Q: What does r2SCAN+rVV10 give for a gain peak (mostly the N-C stretch of CH2 bonded to C and N) in the infrared difference spectrum (after less before, reacting groups only, field normal to the surface, 20 cm-1 line width) of the step Si-H* + Hf(NEtMe)4 → Si-NEtMe* + HfH(NEtMe)3 on H/Si(100)-(2×1) at 1 ML coverage (one H on each dimerized Si) (slab model with a cell area of 1.2 nm²) (remark: the product may have lower forms)?
A: The harm. freq. is 1179 cm⁻¹.

Q: What does r2SCAN+rVV10 give for the band of the bend of CH bonded to two C and Ru (mixed with the skeletal bend at CH bonded to two C and Ru; the 5th highest in wavenumber of 5 such; 6 modes per cell) at the reacting site after the step O-H* + Ru(EtCp)(dmpd) → O-Ru(EtCp)* + Hdmpd (dmpd = 2,4-dimethylpentadienyl) on α-cristobalite SiO2(101) with 4.9 single silanols per nm² (1.6 nm² cell) (remark: such values missed their lab check in r2SCAN+rVV10; the product may have lower forms)?
A: The intensity-weighted mean harmonic frequency is 847 cm⁻¹ and the harmonic band position after H → D exchange is 700 cm⁻¹.